Simulation summary

At the r2SCAN level, Ga substituting for Zn (site 1 of 2) in MgZn2O3 [P3m1] (1 in 8) shows an energy of substitution of 0.26 eV.
At the r2SCAN level, Pb_Y in BiYO4 [I41/amd] (site fraction 1/4) shows an energy of substitution of 7.83 eV.
At the vdW-DF-C09 level, Cs_Ba in double perovskite OsNaBa2O6 (site fraction 1/8) (remark: doubtful: it includes the strain energy of another functional's geometry) shows an energy of substitution of 3.07 eV.
According to r2SCAN, Si_Al in AlSc3N4 [I4/mmm] (site fraction 1/4) has an energy of substitution of 1.99 eV.
At the rSCAN level, O substituting for N (site 1 of 3) in Hf3CN2 [P2/m] (1 in 8) (remark: doubtful: it includes the strain energy of another functional's geometry) shows an energy of substitution of -1.23 eV.
According to PBE, Pb substituting for Y in MgY2S4 [I41/amd] (1 in 8) (remark: doubtful: it includes the strain energy of another functional's geometry) has an energy of substitution of 5.15 eV.
At the PBE level, Si_As (site 2 of 2) in Ta4As3P [C2] (site fraction 1/12) (remark: doubtful) shows an energy of substitution of 0.70 eV.
At the MACE-MPA-0 (machine-learned potential) level, Au substituting for Pt in Pt [Fm-3m] (1 in 27) shows an energy of substitution of 0.30 eV.
According to PET-OMAD-S (machine-learned potential), Mo substituting for Re in Li2IrReO6 [R3] (1 in 4) has an energy of substitution of -1.20 eV.
At the PBEsol level, N substituting for O (next to 2 Fe and 1 Nb) in FeNbO4 [Cmmm] (under +2% of biaxial strain in the (001) plane ({001} on the underlying tetragonal axes), 1 in 16) (remark: not the ground state) shows an energy of substitution of 3.47 eV.
At the MS2 level, Au_Ni in Al2NiRu [Fm-3m] (site fraction 1/8) (remark: doubtful: it includes the strain energy of another functional's geometry) shows an energy of substitution of 1.00 eV.
At the PBE level, Bi_Hg in Al2HgS4 [I41/amd] (site fraction 1/4) (remark: doubtful) shows an energy of substitution of 1.54 eV.